Computed values

1. A-type lanthanum(III) oxide, Ge on the La site paired with Ge on the La site, -1 charge state, S = 1/2, symmetry close to C1: PBEsol on HSE06 geometries (remark: this charge is never the stable one) net spin on all the Ge atoms 0.45 electrons, net spin on all the La atoms 0.06 electrons, net spin on all the O atoms 0.48 electrons
2. rutile germanium oxide, Tc on the Ge site, charge 0, spin 3/2, about D2h symmetry: r2SCAN on HSE06 geometries net spin on all the Ge atoms 0.06 electrons, net spin on all the O atoms 0.63 electrons, net spin on all the Tc atoms 2.31 electrons
3. zinc blende SiGe, interstitial Mn, ordered alloy phase, nearly tetrahedral (~Td) spin-5/2 center, charge state +2: DFT-HSE06 net spin on all the Ge atoms 0.40 electrons, net spin on all the Mn atoms 4.27 electrons, net spin on all the Si atoms 0.33 electrons